an isolated pair of neutral Ne and Ti atoms, lowest electronic state found, spin-unrestricted / scalar-relativistic MP2 (remark: unlike r2SCAN's) / twice the total spin projection (2S_z) at 2.6 Å 2 / twice the total spin projection (2S_z) at 2.8 Å 2
an N dangling bond (backed by three Ga) near the interface of SiO2 on the polar faces of Al0.25Ga0.75N, 0.9 Å into the Al0.25Ga0.75N from interface 2, the N face, (000-1), of Al0.25Ga0.75N against SiO2, total charge 0, reaction: N• + H2 → N-H + H / LC-ωPBE + transition-state theory with a kT/h prefactor (remark: one path at one site in one model; a route with other bond changes is lower; a higher saddle may be missing; not checked against measurements) / decadic logarithm of the forward rate constant in 1/s, corrected for zero-point energy, at 125 °C -2.0 / decadic logarithm of the forward rate constant in 1/s, corrected for zero-point energy, at 400 °C 4.3 / base-10 logarithm of the reverse rate constant (s⁻¹) including zero-point energy at 125 °C -8.4 / base-10 logarithm of the reverse rate constant (s⁻¹) including zero-point energy at 400 °C 0.6
bare Ru(0001), reaction Ru(C6H6)(chd) → C12H13Ru* + H* (by C-H scission; Ru(C6H6)(chd) = (benzene)(1,3-cyclohexadiene)ruthenium) at a full inhibitor layer of bis(dimethylamino)dimethylsilane (bound by SiMe2(NMe2)2 → SiC6H17N2* + ½ H2; 1.9 per nm²), less one molecule per cell,, 1.57 nm² cell, gas at 10 Pa / transition-state theory on r²SCAN+rVV10 (remark: not checked against measurements; a higher saddle may lie on the way; with estimated vibrations) / Arrhenius activation energy Ea with the adsorbed state as initial state, T = 250 °C 0.20 eV / log10 of the pre-exponential factor for the reaction from the adsorbed state in s⁻¹ at 250 °C 13.1 / log10 of the first-order rate constant for reaction of the adsorbed species, in s⁻¹, at 250 °C 11.2 / log10(k_rev/s⁻¹) at 250 °C 6.8 / log10 of the reactive sticking coefficient at 250 °C 0.0
HZO (Pc, no. 7), N_O center, polar orthorhombic phase, Hf and Zr in alternate (001) planes, charge 0, spin 1/2, on the O site with 2 Hf and 1 Zr at a mean 2.11 Å, about C1 symmetry, nucleus: O with 2 Zr at 2.03 to 2.15 Å and 1 Hf at 2.13 Å, 2.82 Å from the atom with the most spin / HSE06 (remark: this charge is never the stable one) / smallest-magnitude principal value of the ¹⁷O hyperfine tensor -5.16 MHz / oxygen-17 hyperfine interaction tensor eigenvalue with the middle absolute value -5.26 MHz / largest-magnitude principal value of the ¹⁷O hyperfine tensor -17.6 MHz / core-polarization contribution to the ¹⁷O isotropic hyperfine coupling constant 3.20 MHz
indium(III) phosphide, Rh_In center / r²SCAN+rVV10 with HSE06 band edges / ZPL (e⁻ capture at q = +1) 0.75 eV
reaction Co(Me-amd)* + H* → Co* + HMe-amd* on Co/Si-terminated CoSi(100), HMe-amd: N,N'-dimethylacetamidine, Me-amd: N,N'-dimethylacetamidinate / harmonic transition-state theory on RPBE//rev-vdW-DF2 (remark: the saddle is only one stage's, and another may be higher; DFT didn't follow the whole path) / log10(kf/s⁻¹) at 200 °C, per site at unit coverages -4.5 / log10(kf/s⁻¹) at 300 °C, per site at unit coverages -1.4 / log10(kf/s⁻¹) at 400 °C, per site at unit coverages 0.8 / log10 of the reverse rate coefficient in s⁻¹ per surface site at 300 °C, for unit coverages of the reacting species 7.4
the aqueous equilibrium [CrO2(O2)(H2O)] ⇌ [CrO2(O2)(OH)]⁻ + H⁺, ligand, in any protonation state: peroxide / ωB97M-V/SMD//B3LYP-D4 with no outer waters and a literature proton hydration energy (remark: this method missed its lab check; the method's mean absolute error on like measurements is 4.1 log units) / pK_a at 25 °C -4.1 / ΔG°_rxn(25 °C) -23.6 kJ/mol
the reaction TiI3* → TiI2* + I* on Al-terminated Al3Ti(110) / rev-vdW-DF2 (remark: this method puts whole depositions too far uphill) / ΔrE for separately adsorbed species 0.16 eV
gas-phase dissociative ionization e⁻ + Te(SiMe3)Cl → Te(SiMe3)⁺ + Cl + 2 e⁻ / ωB97M-V//ωB97X-D3(BJ) (remark: not checked against measurements) / 0 K thermochemical threshold energy 10.52 eV
reaction of the OH⁻ anion with Ge(OH)3–SnH3 (model compound for GeSn) that cleaves the Ge–Sn linkage in water, associative pathway, 3 additional explicit waters, etchant concentration 1 mol/L / ωB97M-V/SMD//B3LYP-D4 (remark: this method missed its lab check; the change with temperature is unreliable) / ΔG‡ at 80 °C (maximum rise in G from the reactants or any prior minimum) 87.3 kJ/mol / log10 of the Eyring rate constant per bond (s⁻¹) at 80 °C and 1 M etchant 0.0
IGZO (P2/m, no. 10), Si_Ga-V_Zn pair, Ga and Zn ordered in rows, charge 0, spin 1/2, about C1 symmetry, nucleus: Ga with 5 O at 1.87 to 2.18 Å, 1.89 Å from the atom with the most spin / r²SCAN on HSE06 geometries (remark: this charge is never the stable one) / ⁶⁹Ga quadrupole coupling constant -10.2 MHz / integrated spin magnetization in the atom's Voronoi volume -0.009 electrons
gas-phase dissociative ionization e⁻ + c-C4H7F → C4H7⁺ (SMILES [CH]1CCC1) + F + 2 e⁻, parent molecule: fluorocyclobutane / r²SCAN-D4//ωB97X-D3(BJ) / 0 K thermochemical threshold energy 11.79 eV
Sr2Rh (Fm-3m), r2SCAN structure / r²SCAN with spin–orbit coupling (remark: the lattice has imaginary phonons at 295 K in one or more functionals) / specific Sharvin conductance, (001) plane 0.413 ×10¹⁵ S/m² / specific Sharvin conductance, (110) plane 0.449 ×10¹⁵ S/m² / specific Sharvin conductance, (111) plane 0.470 ×10¹⁵ S/m²
gas-phase dissociation WF5(NHMe) → WF4(NHMe) + F / ωB97M-V//ωB97X-D3(BJ) (remark: not checked against measurements) / D_0 4.30 eV
gaseous GeCpCl3 / PBE0-D3(BJ) / shortest center-to-ligand Ge-C distance 1.958 Å / largest Ge-C separation between central Ge and a ligand C 3.584 Å / shortest center-to-ligand Ge-Cl distance 2.123 Å / largest Ge-Cl separation between central Ge and a ligand Cl 2.138 Å / intrinsic atomic orbital (IAO) charge of the central Ge atom 1.04 e / QTAIM charge on the central Ge 1.85 e
W at the Σ9 (114)[1-10] symmetric tilt grain boundary in bcc Mo, substituting for Mo, 1.19 solute atoms per nm² / r2SCAN (remark: the solute's site lies off the boundary plane) / nearest-neighbor W-Mo distance (shortest) 2.69 Å / tungsten solute charge by Bader partitioning -0.12 e / expansion normal to the boundary relative to the clean boundary 0.00 Å
LuTe3 (Cmcm), r2SCAN structure, axes a < c < b / r²SCAN with spin–orbit coupling (remark: without dispersion, so weakly bound layers or chains may lie too far apart) / specific Sharvin conductance, (001) plane 0.488 ×10¹⁵ S/m² / specific Sharvin conductance, (100) plane 0.488 ×10¹⁵ S/m² / specific Sharvin conductance, (010) plane 0.0164 ×10¹⁵ S/m² / specific Sharvin conductance, (110) plane 0.482 ×10¹⁵ S/m² / specific Sharvin conductance, (101) plane 0.410 ×10¹⁵ S/m² / specific Sharvin conductance, (011) plane 0.481 ×10¹⁵ S/m²
F-43m SiGe host with aluminum incorporated at 0.926% of the silicon lattice positions (2.2×10²⁰ cm⁻³), long-range-ordered alloy, regularly spaced neutral dopants, constrained to the pristine r2SCAN cell, no SO coupling / r2SCAN (remark: the same calculation in HSE06 missed its lab check) / rigid-band m*_opt of the dopant-free host at matched hole concentration 0.288 mₑ / unscreened plasma frequency ħω_p (rigid-band model of the undoped host, same hole density) 1.02 eV
sapphire (aluminum oxide), C_Al-V_O pair, charge +3, C1 symmetry, local vibrational mode: the 2nd highest of 3 / r2SCAN / fractional contribution of the defect's carbon atom to the kinetic energy of the mode 0.74 / fractional contribution to the kinetic energy of the mode from one oxygen atom located 1.30 Å from the defect carbon 0.14 / fractional contribution to the kinetic energy of the mode from one oxygen atom located 1.29 Å from the defect carbon 0.10 / angle between the c axis and the displacement of the defect C atom 89 °
reaction TiI* → Ti* + I* on Si/Ti-terminated C54-TiSi2(131) (axes a < b < c) / rev-vdW-DF2 / breaking Ti-I bond distance at the TS 3.93 Å / magnitude of the imaginary vibrational wavenumber at the saddle point, slab kept rigid 21 cm-1 / total net Bader charge of the adsorbed species in the TS geometry 0.40 e / zero-point vibrational energy correction to the forward reaction barrier 0.00 eV
gas-phase DI process e⁻ + MoCl2(CO)2 → 2e⁻ + MoCl2(CO)⁺ + CO / r²SCAN-D4//ωB97X-D3(BJ) (remark: not checked against measurements) / 0 K thermochemical threshold energy 10.27 eV
Si(nPr)Cl3 adsorbed on α-cristobalite SiO2(101) with 2.4 OSiMe3 and 2.4 OH per nm², associative (non-dissociative) adsorption at 0.61 nm⁻² / r²SCAN+rVV10 (remark: one of several forms of this termination) / net Bader charge of the adsorbate 0.00 e / vacuum level shift upon adsorption 0.38 eV
a-SiO2 (1 OH per 6 Si, Si36O75H6 supercell), one NH3 molecule, at the bottleneck of one simulation cell, within a ring of 10 Si and 10 O, centered 2.21 Å from the nearest atom of the unperturbed glass, shortest contact H···O 2.02 Å / transition-state theory on r²SCAN+rVV10 (remark: not checked against measurements; the glass is a bond-switching model; a lower path may be missing; uncertain by an order of magnitude or more; a real film may be far more permeable) / cell-specific log10 permeability (mol/(m s Pa), dilute gas, T = 200 °C) -20.2 / cell-specific log10 permeability (mol/(m s Pa), dilute gas, T = 400 °C) -18.8
(0001) face of beta-Si3N4 carrying 6.0 NH2 sites and 6.0 NH sites per nm², band of the symmetric N-C stretch of CH3 bonded to N (mixed with the rock of CH3 bonded to N; 2 modes per cell) at the reacting site after the step N-H* + SiMe2(NMe2)2 → N-SiMe(NMe2)2* + CH4, in-plane cell area of 1.5 nm² / rev-vdW-DF2 (remark: the product may have lower forms) / mean internuclear distance r of the bonds taking part in the stretch 1.454 Å